{"compound": "barite-type BaBeF₄", "method": "r²SCAN", "average on-site force constant of Ba [N/m]": 99, "average on-site force constant of Be [N/m]": 313, "average on-site force constant of F [N/m]": 130}
{"compound": "ZnAl₄O₇", "space_group": "C2/c", "method": "r²SCAN", "average on-site force constant of Zn [N/m]": 171, "average on-site force constant of Al [N/m]": 429, "average on-site force constant of O [N/m]": 299}
{"compound": "Sr₂ZnGe₂OS₆", "space_group": "P4̄2₁m", "method": "r²SCAN", "average on-site force constant of Sr [N/m]": 71, "average on-site force constant of Zn [N/m]": 113, "average on-site force constant of Ge [N/m]": 319, "average on-site force constant of O [N/m]": 200, "average on-site force constant of S [N/m]": 138}
{"compound": "Sr4Ti3O10", "space_group": "I4/mmm", "method": "r²SCAN", "average on-site force constant of Sr [N/m]": 108, "average on-site force constant of Ti [N/m]": 327, "average on-site force constant of O [N/m]": 171}
{"compound": "ZrOTe", "space_group": "P4/nmm", "method": "r²SCAN+rVV10", "average on-site force constant of Zr [N/m]": 219, "average on-site force constant of O [N/m]": 194, "average on-site force constant of Te [N/m]": 94}
{"compound": "GeV₄Te₄S₄", "space_group": "F4̄3m", "method": "r²SCAN", "average on-site force constant of Ge [N/m]": 176, "average on-site force constant of V [N/m]": 167, "average on-site force constant of Te [N/m]": 116, "average on-site force constant of S [N/m]": 140}
{"compound": "GdY₁₅O₂₄", "space_group": "C2", "method": "r²SCAN", "average on-site force constant of Gd [N/m]": 253, "average on-site force constant of Y [N/m]": 247, "average on-site force constant of O [N/m]": 163}
{"compound": "PbAl₂S₄", "space_group": "Cccm", "method": "r²SCAN", "average on-site force constant of Pb [N/m]": 35, "average on-site force constant of Al [N/m]": 207, "average on-site force constant of S [N/m]": 140}
{"compound": "NbVO₄", "space_group": "C2/m", "method": "r²SCAN+U", "average on-site force constant of Nb [N/m]": 548, "average on-site force constant of V [N/m]": 299, "average on-site force constant of O [N/m]": 224}
{"compound": "Ca2Si9B36C", "space_group": "Cm", "method": "r²SCAN", "average on-site force constant of Ca [N/m]": 103, "average on-site force constant of Si [N/m]": 243, "average on-site force constant of B [N/m]": 319, "average on-site force constant of C [N/m]": 392}
{"compound": "InCl₂", "space_group": "Pnna", "method": "r²SCAN+rVV10", "average on-site force constant of In [N/m]": 113, "average on-site force constant of Cl [N/m]": 69}
{"compound": "CaLaAsSe", "space_group": "R3m", "method": "r²SCAN+rVV10", "average on-site force constant of Ca [N/m]": 70, "average on-site force constant of La [N/m]": 118, "average on-site force constant of As [N/m]": 103, "average on-site force constant of Se [N/m]": 73}
{"compound": "Ba₂ReO₅", "space_group": "Pnma", "method": "r²SCAN", "average on-site force constant of Ba [N/m]": 92, "average on-site force constant of Re [N/m]": 657, "average on-site force constant of O [N/m]": 180}
{"compound": "KZn(BH₄)₃", "space_group": "R3", "method": "r²SCAN", "average on-site force constant of K [N/m]": 19, "average on-site force constant of Zn [N/m]": 141, "average on-site force constant of B [N/m]": 491, "average on-site force constant of H [N/m]": 139}
{"compound": "ZnRuO4", "space_group": "P2/c", "method": "r²SCAN", "average on-site force constant of Zn [N/m]": 122, "average on-site force constant of Ru [N/m]": 594, "average on-site force constant of O [N/m]": 209}
{"compound": "C₁₀H₆Cl₆CoN₂", "space_group": "P4̄b2", "method": "r²SCAN+rVV10", "average on-site force constant of Co [N/m]": 121, "average on-site force constant of C [N/m]": 753, "average on-site force constant of N [N/m]": 625, "average on-site force constant of H [N/m]": 232, "average on-site force constant of Cl [N/m]": 130}
{"compound": "CdI2-type SiS₂", "space_group": "P3̄m1", "method": "r²SCAN+rVV10", "average on-site force constant of Si [N/m]": 216, "average on-site force constant of S [N/m]": 173}
{"compound": "TiSnO₄", "space_group": "Cm", "method": "r²SCAN", "average on-site force constant of Ti [N/m]": 311, "average on-site force constant of Sn [N/m]": 415, "average on-site force constant of O [N/m]": 224}
{"compound": "MgMnTi₂O₆", "space_group": "R3", "method": "r²SCAN+U", "average on-site force constant of Mg [N/m]": 149, "average on-site force constant of Mn [N/m]": 149, "average on-site force constant of Ti [N/m]": 382, "average on-site force constant of O [N/m]": 208}
{"compound": "D022 TaNi3", "space_group": "I4/mmm", "method": "r²SCAN", "average on-site force constant of Ta [N/m]": 220, "average on-site force constant of Ni [N/m]": 150}
{"compound": "Li₂Ti₆O₁₃", "space_group": "C2/m", "method": "r²SCAN", "average on-site force constant of Li [N/m]": 62, "average on-site force constant of Ti [N/m]": 380, "average on-site force constant of O [N/m]": 221}
{"compound": "LuSBr", "space_group": "Pmmn", "method": "r²SCAN+rVV10", "average on-site force constant of Lu [N/m]": 148, "average on-site force constant of S [N/m]": 127, "average on-site force constant of Br [N/m]": 68}
{"compound": "MgZnNiTi3O9", "space_group": "P3", "method": "r²SCAN+U", "average on-site force constant of Mg [N/m]": 157, "average on-site force constant of Zn [N/m]": 134, "average on-site force constant of Ni [N/m]": 179, "average on-site force constant of Ti [N/m]": 386, "average on-site force constant of O [N/m]": 215}
{"compound": "saltonseaite (K₃NaMnCl₆)", "method": "r²SCAN+U+rVV10", "average on-site force constant of K [N/m]": 32, "average on-site force constant of Na [N/m]": 36, "average on-site force constant of Mn [N/m]": 93, "average on-site force constant of Cl [N/m]": 50}